Computed values

* Mo (space group Im-3m), cleavage through a sheet of S on Mo sites in the (100) plane, 2.52 S per nm² or 1 per 4 primitive cells of the plane, neutral cell, cut between atomic planes 1.58 Å apart: r2SCAN+rVV10 on r2SCAN geometries (remark: the same calculation in r2SCAN missed its lab check; r2SCAN probably overstates the clean faces' magnetism) relaxed ΔW_sep per S atom (bulk-to-surface E_seg, negative if embrittling) -3.12 eV, relative change in relaxed work of separation with respect to the pure crystal -16.8 %
* Ir (space group Fm-3m), cleavage along a (111) plane doped with S at Ir sites, Γ_S = 3.91 nm⁻² (1 per 4 primitive 2D cells), cell charge q = 0, cleaved between atomic planes spaced by 2.22 Å: RPBE on rescaled r2SCAN geometries (remark: the same calculation in r2SCAN missed its lab check) relaxed ΔW_sep per S atom (bulk-to-surface E_seg, negative if embrittling) -2.36 eV, relative change in relaxed work of separation with respect to the pure crystal -34.8 %